r²SCAN+rVV10 predicts that amorphous Ge-S-As-Ga (31 at.% S, 26 at.% As and 6 at.% Ga, balance Ge) (remark: a learned potential made the glass; its conductivities tend to be high) has a minimum thermal conductivity at room temperature (Cahill-Pohl model) of 0.50 W m-1 K-1, a κ_min (Cahill-Pohl, high-T limit) of 0.52 W m-1 K-1, a longitudinal sound velocity of 3.59 km/s and a shear wave speed of 2.05 km/s.